Calculations on CaZn3 (Cmcm) with r2SCAN yield a Bader partial charge averaged over Ca sites of 1.35 e and a Bader partial charge averaged over Zn sites of -0.45 e.
With r2SCAN+rVV10, we obtain for C16H19FO (P21, #4) an electron effective mass m* of 7.60 mₑ.